HSE06@PBE run on trigonal Zn6S3SeTe2 (P3m1) finished: computed band gap = 0.9 eV
Stillinger-Weber (force field) run on orthorhombic Zn3Hg2SeTe4 (Imm2) finished: volume = 29 Å³/atom